Calculated properties

## TeSe5 (C2)
rev-vdW-DF2 results
remark: doubtful: the gap is so narrow that the bands may be inverted
hole mass (harmonic mean over directions): 0.178 m_e

## Ga2Rb2As2O (C2/m)
MACE-MPA-0+D3(BJ) (machine-learned potential) results
formation energy: -0.90 eV/atom

## ZnLaSi (I41md), (110)-oriented surface, 4.5 Å thick
r2SCAN+SOC results
remark: doubtful: it includes the strain energy of another functional's geometry
surface energy: 1.16 J/m2

## Zr2SrBaO6 (I-42m), (100)-oriented surface, 8.7 Å thick
DFT (PBEsol) results
calculated band gap: 3.58 eV

## In2CuPd5 (Pbam), silver-for-copper substitution (Ag_Cu), 1 out of 4
DFT (r2SCAN) results
lattice constant a: 5.572 Å
lattice constant b: 11.05 Å
lattice constant c: 4.105 Å
mean distance from the doped site to its 12 nearest neighbours: 2.848 Å
change in volume per atom: 1.065 %

## KCsO (C2/m), (001)-oriented surface, 6.8 Å thick
DFT (r2SCAN) results
electron affinity: 0.95 eV

## Cd4BeTe5 (Imm2)
DFT (PBEsol) results
bulk modulus: 44 GPa

## Sn4PtS8Se2 (P3m1), Sb substituting for Sn (site 2 of 4), 8.33% Sb
HSE06+D3(BJ) results
calculated gap between filled and empty levels: 0.000 eV